Calculated properties

Within PBEsol ΔSCF on r2SCAN+rVV10 geometries, a C atom (in C7H10HfN; bonded to 3 H and N) of the adsorbed product of the step O-Hf(C5H5)(NMe2)2* → O-Hf(C5H5)(NMeCH2)* + HNMe2 (earlier: HfCp(NMe2)3 binds at O-H and loses NMe2 as HNMe2) on SiO2(101) (α-cristobalite, single SiOH: 4.9 nm⁻²) (0.61 nm⁻² coverage) (remark: not checked against measurements; the product may have lower forms) is found to have a BE(C 1s) − BE(C 1s of C bound to 3 H and one N in gas-phase HfCp(NMe2)3) of -0.36 eV.